DFT results

Q: What does MVS give for K6O2Te [P-31m]?
A: The conduction-band effective mass is 0.42 mₑ.